Simulation summary

Potassium incorporated on the germanium sublattice in orthorhombic germanium monoselenide was studied in HSE06 (remark: this charge state isn't settled), where its shortest K–Se bond length, q = -1 equals 3.08 angstrom and its distance of the K atom from the lattice site, charge -1 equals 0.56 angstrom.

Within DD-RSH-CAM, bromine incorporated on the selenium sublattice in ordered GeSe0.25S0.75 (P-1) (atomically ordered alloy) (remark: a further charge may be stable; this method missed its lab check) is found to have a maximum stable charge state, q_max of 1 e and a q_min (lowest stable charge state) of 0.00 e.

Within DD-r2SCAN, a defect pair of interstitial carbon and substitutional silicon in diamond (carbon) (ground-state configuration in each charge state) is found to have a minimum eigenvalue of the elastic dipole tensor P(q = -2), electron chemical potential at the VBM (positive for a defect that expands the host) of 29.0 eV, an elastic dipole tensor, middle principal component, q = -2, EF at VBM, positive if the defect expands the lattice of 40.4 eV and a P_max(q = -2, EF = E_VBM), largest eigenvalue of the elastic dipole tensor (positive = expansion) of 100.2 eV.

Within r2SCAN+rVV10, a single Al adatom on Ag(111) with both in-plane lattice constants reduced by 1.5% is found to have a d(ad–Ag), shortest, most stable site of 2.59 angstrom, a vertical distance above the outermost atom of the clean surface, at the minimum-energy site of 1.97 angstrom, a q_Bader at the most stable adsorption site of 0.77 e, an adatom spin moment magnitude (Hirshfeld) at the preferred adsorption site of 0.00 μ_B and a hcp-hollow energy minus fcc-hollow energy of 0.027 eV.

Within harmonic transition-state theory on optB88-vdW//rev-vdW-DF2, dissociation of adsorbed RuF5 into RuF4* and F* on Al-terminated RuAl(100) bearing 4.7 C2H5 per nm² (in-plane cell area 1.07 nm²) (remark: the same calculation in rev-vdW-DF2 missed its lab check on clean surfaces' barriers; the layer rearranges into a higher form than its reference, and a lower one may exist; may be too fast, as any rise to the separated fragments isn't counted) is found to have a log10 of the reactive sticking coefficient at 300 °C, neglecting site blocking by the layer of 0.0.

A Zn atom (bonded to 5 O; 2.13 Å from the defect) at an O vacancy (charge +2; the missing O was bonded to 3 In and 1 Zn; nearest metals Zn at 2.1 Å, In at 2.4 Å, In at 2.5 Å, In at 2.6 Å and In at 3.1 Å) in amorphous oxide of In and Zn in the atomic ratio 5:1 was studied in LAK on r2SCAN geometries (remark: such values missed their lab check; a learned potential made the glass), where its ⁶⁷Zn quadrupolar coupling constant C_Q equals -37.7 MHz.

Within rev-vdW-DF2 with HSE06 band edges, rhodium incorporated on the aluminum sublattice in rhombohedral perovskite lanthanum aluminum oxide (chemical potentials referenced to the elemental phases) (remark: not checked against measurements) is found to have a formation energy with the Fermi level at midgap of 6.60 eV and a preferred defect charge q with the electron chemical potential at mid-gap of 0.00 e.

Ca on Hf's site next to interstitial F in monoclinic HfO2 (P21/c) (net spin 0 μB at charge -1 and 1 μB at charge -2) was studied in r2SCAN (remark: the same atoms are lower as another defect; a lower electronic state was found; it has rearranged away from the named sites; one charge is never the lowest (negative U); such values missed their lab check), where its relaxation energy in charge state -1, from the equilibrium geometry of charge state -2 equals 1.98 eV, its Huang–Rhys factor S for relaxation in charge state -1 from the geometry of charge state -2 equals 38, its effective phonon energy ħΩ in charge state -1, along the -1/-2 configuration coordinate equals 49 meV and its effective phonon energy ħΩ in charge state -2, along the -1/-2 configuration coordinate equals 33 meV.

Within CCSD(T)//ωB97X-D3(BJ), the gas-phase dissociative ionization e⁻ + AcOtBu → tBu + OAc⁺ (rearranged) + 2 e⁻ (parent molecule: tert-butyl acetate) is found to have a thermodynamic threshold energy at 0 K of 11.49 eV.

Within HSE06, Zn on Ga's site next to interstitial H in beta-Ga2O3 (C2/m) (charge +1, spin 1/2, on the Ga site with 4 O at a mean 1.84 Å, about C1 symmetry, nucleus: Ga with 4 O at 1.81 to 1.86 Å, 3.3 Å from the atom with the most spin) (remark: the isotropic part lacks core polarization) is found to have an A_iso(⁶⁹Ga) of -26.9 MHz and an anisotropic part (A∥ − a_iso)/2 of the ⁶⁹Ga hyperfine interaction of 0.47 MHz.

Within PBE0-D4//rev-vdW-DF2, solid Ga(CH2SiMe3)3 (CH2SiMe3 has SMILES C[Si](C)(C)[CH2-]) (molecular solid, space group: P-1, formula units per primitive cell: 2, packing: hypothetical, from the In analog) (remark: the same calculation in rev-vdW-DF2 missed its lab check on differences between like compounds) is found to have an enthalpy change on sublimation at 298 K of 93.3 kJ mol⁻¹.

Within r2SCAN, an H atom (neighbours In at 1.68 Å (which has 3 O); nearest O at 2.53 and 2.63 Å) at interstitial H (charge -1; as H on metal; nearest metals In at 1.7 Å, Ga at 2.7 Å, In at 2.8 Å, Ga at 2.8 Å and Ga at 3.4 Å) in amorphous oxide of In and Ga in the atomic ratio 1:1 (remark: such values missed their lab check, which had only other elements; a learned potential made the glass; usually not the lowest form at this charge) is found to have a ²H quadrupole coupling C_Q (eQV_zz/h) of 0.076 MHz and a η (EFG) of 0.01.

Within r2SCAN, a Ga atom (bonded to 4 O at 1.80 to 1.90 Å) (the lower in coupling of 2 such) in amorphous Ga-Zn oxide (Ga:Zn = 5:1) (defect-free, quenched sample 3) (remark: such values missed their lab check; a learned potential made the glass) is found to have a nuclear quadrupole coupling constant C_Q of ⁷¹Ga of -15.5 MHz and a η (EFG) of 0.61.

An interstitial zinc atom in ruthenium monosilicide (Pm-3m) was studied in optB86b-vdW on r2SCAN geometries (remark: not checked against measurements; it pushes an atom of Si off its site), where its E_sol(Zn) vs. bulk Zn equals 6.15 eV.

Nb_3 on clean MgO(100) (best structure from the search, no reaction with the substrate) was studied in rev-vdW-DF2 (remark: the same calculation in r2SCAN+rVV10 missed its lab check), where its Eb = [n E_adatom/slab − E_cluster/slab − (n − 1) E_slab]/n equals 2.44 eV, its energy required to detach a single atom from the cluster onto the bare surface as an isolated adatom equals 2.99 eV and its excess energy per atom relative to the bulk metal equals 3.25 eV.

Within LAK on r2SCAN geometries, an In atom (bonded to 6 O; 3.53 Å from the defect) at an O vacancy holding two H (charge 0; as two H on metals; the missing O was bonded to 2 Ga and 1 Zn; nearest metals Ga at 1.6 Å, Ga at 2.1 Å, Zn at 2.1 Å, Ga at 3.2 Å and In at 3.5 Å) in amorphous In-Ga-Zn oxide (In:Ga:Zn = 10:1:1) (remark: such values missed their lab check, which had only other elements; a learned potential made the glass; includes a lasting rearrangement of the glass; the sign means little, as η is near 1) is found to have a C_Q (e²qQ/h) of ¹¹⁵In of 219 MHz.

F⁻ attack on a Si(OH)F2-OSiH3 cluster representing SiO2 with Si–O bond rupture in aqueous medium (4 additional explicit water molecules, 1 M etchant, associative mechanism) was studied in LC-ωPBE-D3(BJ)/SMD//B3LYP-D4 (remark: this method missed its lab check), where its Gibbs free energy of activation ΔG‡ at 25 °C for the greatest climb from the reactants or any previously reached minimum equals 59.6 kJ mol⁻¹ and its log10 of the per-bond transition state theory rate in s⁻¹ at 25 °C in 1 M etchant equals 2.3.

Within rev-vdW-DF2, bond scission in adsorbed CH2CHCHC yielding CHCHCHC* + H* on the Si/Ti-terminated (131) plane of the C54 polymorph of TiSi2 (Miller indices for a < b < c) (remark: not checked against measurements) is found to have a reaction energy at infinite separation of the adsorbed species of -0.03 eV.

the reaction NH3* → NH2* + H* on Ru(0001) precovered with 2.9 CH2CHCH2 per nm² (1.02 nm² cell) was studied in r2SCAN+rVV10//rev-vdW-DF2 (remark: not checked against measurements), where its reaction energy at infinite separation of the adsorbed species equals -0.62 eV.

Within TASK on r2SCAN geometries, MgZnO2 (Pmc21) with Al on 3.12% of the Zn sites (6.6×10²⁰ cm⁻³) (ordered alloy, periodic array of neutral dopants, at the undoped r2SCAN lattice, no spin-orbit coupling) (remark: not checked against measurements) is found to have a Fermi level relative to the conduction band minimum in the rigid-band model of the undoped host with the same number of electrons of 0.687 eV and a density of states at EF with the host bands unperturbed and EF shifted to give the same electron concentration of 1.6e+21 per eV per cm³.

Within r2SCAN, an O atom (bonded to 3 In and 1 Ga; 3.22 Å from the defect) at an O vacancy (charge +2; the missing O was bonded to 4 In; nearest metals In at 2.2 Å, In at 2.5 Å, In at 2.5 Å, In at 2.6 Å and In at 3.1 Å) in amorphous multicomponent oxide with In, Ga and Zn cations in a mole ratio of 4:1:1 (remark: such values missed their lab check; a learned potential made the glass) is found to have a ¹⁷O quadrupole coupling constant (C_Q) of -2.98 MHz and a η (EFG) of 0.82.

Within r2SCAN, Ti-alloyed polar Pca2₁ HfO2 with Ti on 6.25% of cation sites (biaxially strained (0%) (001) film, single Hf30Ti2O64 SQS, coherent polarization reversal, O-crossing path through Pbcm (cation planes traversed)) (remark: the same calculation in r2SCAN+rVV10 missed its lab check; real films switch at far lower fields) is found to have an intrinsic coercive field from the maximum slope of the switching path, forward of 17.6 MV/cm and a backward intrinsic coercive field (maximum-slope estimate from the switching path) of 17.7 MV/cm.

O at an interstitial site in amorphous In-Ga-Zn oxide (In:Ga:Zn = 2:1:2 at. ratio) (at a site where it rests at charge 0 as a peroxide ion, with O bonded to Ga at 1.93 Å, In at 2.32 Å, In at 2.50 Å, and O bonded to Ga at 1.99 Å, Zn at 2.05 Å) was studied in DD-PBE0 (remark: a learned potential made the glass; not checked against measurements, and a related check on crystals missed; a single hole may be bound too weakly; one site in one model; includes a lasting rearrangement of the glass), where its effective correlation energy U_eff equals -0.96 eV.

Within HSE06-D3(BJ), the band of the rock of NH2 bonded to Al and Hf (one mode per cell) at the reacting site after the step N-H* + HfCl4 → N-HfCl3* + HCl on AlN(10-10) slab with a single H adsorbed on every top-layer N and a single NH2 on every top-layer Al (in-plane cell area of 0.9 nm²) (remark: the product may have lower forms; less sure, as it couples to atoms that were held) is found to have a ν̃_harm of 591 cm-1.

An In atom (with a share of the trapped electrons; neighbours O at 2.14, 2.25, 2.35, 2.54 and 2.54 Å; nearest metal Ga at 2.70 Å; 3.58 Å from the defect) at interstitial H (charge -1; as a hydroxyl; nearest metals Zn at 2.5 Å, Zn at 2.5 Å, Ga at 2.6 Å, Ga at 2.6 Å and Ga at 2.9 Å) in amorphous In-Ga-Zn oxide (In:Ga:Zn = 1:2:1) was studied in r2SCAN (remark: such values missed their lab check, which had only other elements; a learned potential made the glass; metals trap two of the electrons, and in HSE06 such forms are almost never as stable as charge +1; includes a lasting rearrangement of the glass), where its C_Q (e²qQ/h) of ¹¹⁵In equals -457 MHz and its η (EFG) equals 0.16.

A Zn atom (bonded to 3 O at 1.85 to 1.89 Å) in amorphous multicomponent oxide with In, Ga and Zn cations in a mole ratio of 1:3:6 (undefected host, quenched structure no. 5) was studied in HSE06 on r2SCAN geometries (remark: such values missed their lab check; a learned potential made the glass), where its ⁶⁷Zn quadrupolar coupling constant C_Q equals 61.1 MHz.

Within rev-vdW-DF2, HCOOH on (CH3)3CN/Mo(321) at a precoverage of 3.0 (CH3)3CN/nm² (in-plane cell area 1.67 nm²) (remark: this method missed its lab check on clean surfaces; the layer rearranges into a lower form than its reference; the search may have missed a lower arrangement of the layer; the clean surface's cell may differ in width) is found to have a change in E_ads with respect to the pristine surface (positive = less strongly bound) of 0.35 eV.

V migration by the interstitial mechanism in HfSiO4 (I41/amd) (path: the lowest for long-range travel along one line, charge +2) was studied in HSE06 (remark: not checked against measurements), where its activation barrier for hopping equals 1.01 eV and its volume of migration, defined as +∂Em/∂p equals 2.6 Å^3.

Within rev-vdW-DF2, SiI2 adsorbed on Si-terminated Mo3Si(110) precovered with 14.8 F per nm² (1.35 nm² cell) (remark: the surface itself rearranges; the layer has a lower arrangement that the search missed; may include a further rebuilding of the surface) is found to have a smallest bond length between Si of the adsorbate and Mo of the surface of 2.50 angstrom, a nearest-neighbour distance from adsorbate Si to surface Si of 2.92 angstrom and a length of the longest I-Si bond within the adsorbed species of 2.47 angstrom.

A defect pair of carbon incorporated on the aluminum sublattice and carbon incorporated on the aluminum sublattice in sapphire (aluminium oxide) (charge +4, Ci symmetry, local vibrational mode: the 3rd highest of 6, shared by the defect's C and C) was studied in RPBE at r2SCAN's lattice (remark: its lab check passed, but had no case like this), where its ν_harm equals 1295 cm-1.

Within transition-state theory on ωB97M(2)//ωB97M-V, the gas-phase reaction SrCp2 + NH3 → SrCp(NH2) + CpH (remark: not checked against measurements; the saddle lies below the separated products; the barrier from the reactants' complex may be much higher) is found to have a log10(k_obs/s⁻¹) under pseudo-first-order conditions, 100 Pa co-reactant, 200 °C of -8.3.

An O atom (neighbours Ga at 1.93 Å (which has 6 O), Ga at 1.94 Å (5 O), In at 2.04 Å (5 O)) in amorphous oxide of In and Ga in the atomic ratio 3:1 (melt-quench model no. 5, without defects, 1 eV smearing, energy calibration from the experimental ZnO peak position) was studied in r2SCAN with half a core hole (remark: not checked against measurements; a learned potential made the glass), where its X-ray absorption cross-section σ at O K-edge peak 1 of 2 equals 1.25 Mb and its O K-edge XAS peak cross-section (peak 2 of 2) equals 0.86 Mb.